Crystal, System, Method, Remark, Result
bare Mo(110), "reaction C4H10O3P* + H2 → BuPO3H2 + H* at a full inhibitor layer of butylphosphonic acid (bound by BuPO3H2 → PC4H10O3* + ½ H2; 5.9 per nm²), 1.54 nm² cell", RPBE//r²SCAN+rVV10, r2SCAN+rVV10 missed its lab check on layers' densities and losses; other bonds change too, reaction energy (from the separated reactants to the adsorbed products) 1.29 eV; reaction energy (from the separated reactants to the separated products) -2.65 eV; desorption energy of the gaseous product -3.94 eV
"amorphous MoO₃ with 4.1 OH·nm⁻² representing the native oxide on molybdenum, following the surface reaction O-H* + MoOF₄ → O-MoOF₃* + HF", "reaction MoOF3* + H2 → MoHF3(OH)*, 1.46 nm² cell", ωB97M-V//r²SCAN+rVV10, not checked against measurements; one patch of a glass that a learned potential made; the precursor's own reaction is doubtful, reaction energy (from the separated reactants to the adsorbed products) 0.98 eV
Cu(111) (clean surface), "reaction SiC4H11* → C4H9* + SiH* + H* at a full inhibitor layer of butylsilane (bound by SiH3(nBu) → SiC4H11* + ½ H2; 6.1 per nm²), 1.48 nm² cell", r²SCAN+rVV10, this method missed its lab check on layers' densities and losses; a higher saddle may lie on the way; a surface atom is also pulled from its site, activation barrier 2.23 eV
amorphous Ta₂O₅ surface with an OH density of 4.7 nm⁻², "reaction [C4H10O3P]* + Ru(tmm)(CO)3 → [C4H10O3P]Ru(tmm)(CO)2* + CO (Ru(tmm)(CO)3 = tricarbonyl(trimethylenemethane)ruthenium) at a full inhibitor layer of butylphosphonic acid (bound by BuPO3H2 + OH* → PC4H10O3* + H2O; 4.7 per nm²), 1.27 nm² cell", optB88-vdW//r²SCAN+rVV10, not checked against measurements; one patch of a glass that a learned potential made; the slab has a lower form, reaction energy (from the separated reactants to the adsorbed products) 1.99 eV
"Cu2O(100) with 5.6 bridging OH per nm² (a model of copper's native oxide), carrying the product of O-H* + Ru(acac)2(CO)2 → O-Ru(acac)(CO)2* + Hacac", "H2 adsorbed, 1.43 nm² cell", optB88-vdW//r²SCAN+rVV10, not checked against measurements; the precursor's own reaction is doubtful; the reference surface relaxed to a lower form, molecular adsorption energy (negative if bound) -0.52 eV
(2×1) oxygen-covered W(110) surface (½ ML in threefold sites), "inhibitor layer of aniline (bound by aniline → C6H6N* + ½ H2), 1.70 nm² cell, 0.6 molecules per nm²", r²SCAN+rVV10, -, fraction of the surface covered by the molecules' van der Waals spheres 0.21; diameter of the widest opening 9.9 Å; mean height of the molecules' top atoms above the surface 3.6 Å
bare Ge(100) in the p(2×2) buckled-dimer reconstruction, "reaction Si3H8 → SiH2(SiH3)* + SiH3*, 1.28 nm² cell, gas at 10 Pa", transition-state theory on rev-vdW-DF2//r²SCAN+rVV10, this method missed its lab check on sticking probabilities; a lower path may exist; with estimated vibrations, "log10 of the net rate per site in s⁻¹, ignoring competing reactions (150 °C) -5.0; log10 of the net rate per site in s⁻¹, ignoring competing reactions (250 °C) -4.2; log10 of the net rate per site in s⁻¹, ignoring competing reactions (350 °C) -3.7; log10 of the net rate per site in s⁻¹, ignoring competing reactions (450 °C) -3.3"
methylated amorphous SiO₂ with 2.8 Si-CH₃/nm² and 1.4 OH/nm² (model of SiOCH), "reaction O-[C3H9Si]* + Cu(hfac)2 → O-Cu(hfac)* + [C3H9Si]hfac (Cu(hfac)2 = bis(hexafluoroacetylacetonato)copper) at a full inhibitor layer of (dimethylamino)trimethylsilane (bound by SiMe3(NMe2) + H* → SiC3H9* + C2H7N; 0.7 per nm²), 1.45 nm² cell", rev-vdW-DF2//r²SCAN+rVV10, not checked against measurements; an unconfirmed saddle; crowded by its periodic images; one patch of a glass that a learned potential made; the slab may have a lower form, activation barrier (from the adsorbed state) 1.97 eV
Ru(0001) (clean surface), "RuO4 adsorbed on a full inhibitor layer of benzenethiol (bound by PhSH → C6H5S* + ½ H2; 1.9 per nm²), 1.57 nm² cell", r²SCAN+rVV10, -, shortest distance from the molecule's O to the surface's Ru 2.18 Å; height of the precursor's Ru above the undisturbed layer's top heavy atom 1.3 Å; net Bader charge of the adsorbed molecule -1.29 e
H–Si(110) (every top-layer Si singly H-terminated), "reaction Ge2H6 → GeH2(GeH3)* + H* (opening one of the surface's Si-Si bonds), 1.25 nm² cell", r²SCAN+rVV10, this method missed its lab check on barriers; a higher saddle may lie on the way; other bonds change too, activation barrier (from the adsorbed state) 2.37 eV; transition-state energy (relative to the separated reactants) 2.13 eV
amorphous HfO2 with 6.7 OH per nm², "MoCl5 adsorbed on a full inhibitor layer of acetylacetone (enol) (bound by Hacac + OH* → C5H7O2* + H2O; 3.3 per nm²), 1.19 nm² cell", optB88-vdW//r²SCAN+rVV10, "not checked against measurements; an electron may have moved between the precursor and the surface; one patch of a glass that a learned potential made; the adsorbed precursor is ionized, so this holds only at about one per cell", molecular adsorption energy (negative if bound) -1.11 eV
amorphous Si₃N₄ with 4.3×10¹⁴ cm⁻² NH₂ and 4.3×10¹⁴ cm⁻² NH, "reaction NH2* + HexSH → C6H13S* + NH3 (HexSH = hexanethiol), 1.16 nm² cell, gas at 10 Pa", transition-state theory on ωB97M-V//r²SCAN+rVV10, not checked against measurements; its edge-sharing tetrahedra may be unusually reactive; one patch of a glass that a learned potential made; the slab has a lower form, Arrhenius activation energy of desorption of the gaseous product (250 °C) 0.43 eV; log10 of the rate constant of desorption of the gaseous product in s⁻¹ (250 °C) 10.7
"native cobalt oxide, modelled as wurtzite CoO(0001) with 5.7 bridging OH/nm²", "trimethoxy(propyl)silane adsorbed, 1.40 nm² cell, gas at 10 Pa", transition-state theory on optB88-vdW//r²SCAN+rVV10, not checked against measurements; includes a rearrangement of the surface; this method nearly closes the oxide's gap, "log10 of the equilibrium fractional coverage by the intact molecule, ignoring reactions (250 °C) -5.3"
"non-crystalline RuO₂ skin on Ru(0001) carrying 3.8 OH groups per nm² (native oxide of ruthenium, modelled)", "reaction [C4H9S]* + Hf(NMe2)4 → NMe2* + [C4H9S]Hf(NMe2)3 (Hf(NMe2)4 = tetrakis(dimethylamido)hafnium) at a full inhibitor layer of butanethiol (bound by BuSH + OH* → C4H9S* + H2O; 3.8 per nm²), 1.57 nm² cell", optB88-vdW//r²SCAN+rVV10, "not checked against measurements; from a constrained structure, not a true saddle; its electronic state is in doubt; one patch of a glass that a learned potential made", transition-state energy (relative to the separated reactants) 0.36 eV; activation barrier (from the adsorbed state) 1.51 eV
bare cubic-phase TaN(100) with a distortion, "reaction Hf(NMe2)4 → Hf(NMe2)3* + NMe2* (Hf(NMe2)4 = tetrakis(dimethylamido)hafnium) at a full inhibitor layer of aniline (bound by aniline → C6H6N* + ½ H2; 3.9 per nm²), 1.54 nm² cell, gas at 10 Pa", transition-state theory on rev-vdW-DF2//r²SCAN+rVV10, "not checked against measurements; a structure isn't fully relaxed; from a constrained structure, not a true saddle; its electronic state is in doubt; the ideal slab's distortion is peculiar to this cell; with estimated vibrations", log10 of the rate constant of the reaction from the adsorbed state in s⁻¹ (250 °C) -33.7
2×1 reconstruction of the Si₀.₅Ge₀.₅ (100) surface terminated with one chlorine per dimerized atom, "Si3H8 adsorbed, 1.22 nm² cell", r²SCAN+rVV10, one random arrangement of the alloy, "change in the cell's dipole moment on adsorption (positive if its positive end points outward) -0.05 e Å; zero-point correction to the adsorption energy 0.02 eV; harmonic entropy of adsorption (250 °C, 1 bar) -153 J/(mol K)"
4H-SiC(0001) with each outermost Si atom capped by a single OH, "reaction O-H* + Hf(OtBu)4 → O-Hf(OtBu)3* + tBuOH (Hf(OtBu)4 = tetrakis(tert-butoxo)hafnium), 1.80 nm² cell, gas at 10 Pa", transition-state theory on ωB97M-V//r²SCAN+rVV10, r2SCAN+rVV10 missed its lab check on sticking probabilities; on the hexagonally stacked one of this polytype's two terraces, Arrhenius activation energy of the reaction from the adsorbed state (250 °C) 0.36 eV; log10 of the rate constant of the reaction from the adsorbed state in s⁻¹ (250 °C) 4.8; log10 of the reverse rate constant in s⁻¹ (250 °C) 2.8; log10 of the reaction probability per collision (250 °C) -6.2
clean (100)-oriented TiN surface, "reaction LaCp3 → C15H14La* + H* (by C-H scission, on the surface's metal atoms; LaCp3 = tris(cyclopentadienyl)lanthanum) at a full inhibitor layer of butanethiol (bound by BuSH → C4H9S* + ½ H2; 5.6 per nm²), less one molecule per cell,, 1.78 nm² cell", rev-vdW-DF2//r²SCAN+rVV10, "not checked against measurements; from a constrained structure, not a true saddle; the inhibitors move aside, over an unknown barrier; the reference layer relaxed to a lower form", "transition-state energy (relative to the separated reactants) 2.89 eV; activation barrier (from the adsorbed state) 3.63 eV; shift of the transition-state energy by the inhibitor (inhibited less uninhibited surface, each at its best site) 2.69 eV"
hydroxylated rutile SnO₂(110) carrying 4.7 terminal OH per nm² and 4.7 bridging OH per nm², "reaction O-H* + HfCl4 → O-HfCl3* + HCl at a full inhibitor layer of (dimethylamino)trimethylsilane (bound by SiMe3(NMe2) + H* → SiC3H9* + C2H7N; 2.3 per nm²), 1.29 nm² cell", r²SCAN+rVV10, "not checked against measurements; from a constrained structure, not a true saddle; sensitive to the slab's thickness", "transition-state energy (relative to the separated reactants) 1.28 eV; activation barrier (from the adsorbed state) 1.59 eV; shift of the transition-state energy by the inhibitor (inhibited less uninhibited surface, each at its best site) 2.31 eV"
hydroxylated m-ZrO₂(-111) surface (4.5 bridging OH/nm²), "reaction O-H* + Mo(cht)(CO)3 → O-Mo(CO)3(cht·H)* (Mo(cht)(CO)3 = tricarbonyl(cycloheptatriene)molybdenum), 1.33 nm² cell", rev-vdW-DF2//r²SCAN+rVV10, r2SCAN+rVV10 missed its lab check on barriers, transition-state energy (relative to the separated reactants) -0.20 eV; largest barrier from a minimum on the path itself 0.67 eV
OH-terminated wurtzite ZnO(0001) with a bridging hydroxyl density of 5.6 nm⁻², "reaction O-H* + HfCl4 → O-HfCl3* + HCl at a full inhibitor layer of aniline (bound by aniline + OH* → C6H6N* + H2O; 4.9 per nm²), less one molecule per cell,, 1.44 nm² cell, gas at 10 Pa", transition-state theory on optB88-vdW//r²SCAN+rVV10, "not checked against measurements; from a constrained structure, not a true saddle; other bonds change too; the polar slab has an unscreened field; the reference layer relaxed to a lower form; the true top may be higher; with estimated vibrations", "log10 of the net rate per site in s⁻¹, ignoring competing reactions (150 °C) -10.5; log10 of the net rate per site in s⁻¹, ignoring competing reactions (250 °C) -8.7; log10 of the net rate per site in s⁻¹, ignoring competing reactions (350 °C) -7.4"
amorphous Al₂O₃ surface with an OH density of 7.2 nm⁻², "reaction [C2H3O2]* + MoF6 → F* + [C2H3O2]MoF5* at a full inhibitor layer of acetic acid (bound by AcOH + OH* → C2H3O2* + H2O; 5.4 per nm²), 1.11 nm² cell, gas at 10 Pa", transition-state theory on rev-vdW-DF2//r²SCAN+rVV10, "not checked against measurements; from a constrained structure, not a true saddle; one patch of a glass that a learned potential made; other bonds change too; the constraint may raise the top; the product can fall back, so it assumes a further step that takes 1 s; the reference layer relaxed to a lower form; the slab has a lower form; with estimated vibrations", "log10 of the net rate per site in s⁻¹, ignoring competing reactions (250 °C) -28.1; log10 of the net rate per site in s⁻¹, ignoring competing reactions (400 °C) -24.9; log10 of the net rate per site in s⁻¹, ignoring competing reactions (550 °C) -22.9"